According to DFT (r2SCAN), a hydrogen–phosphorus defect pair (H_i–P_In) in indium phosphide (InP) (q = +1, C3v) (remark: further local modes may be missing) has a bond length H-P (at the defect, 64-site cell, one k-point) of 1.426 Å, a mean distance from P to 3 P neighbours (for the defect's P, 64-site cell, one k-point) of 2.275 Å and a net spin moment of 0 μB.
According to HSE06 at r2SCAN's lattice, a hydrogen–phosphorus defect pair (H_i–P_Te) in cadmium telluride (CdTe) (q = 0, C3v) (remark: the structure may be metastable in r2SCAN) has a bond length H-P (at the defect, 64-site cell, one k-point) of 1.425 Å.